Ga4Al2PAs5 [Pmm2] | GFN1-xTB (tight binding) | v_t (polycrystal): 2.574 km/s | Debye temperature from elastic constants: 300.5 K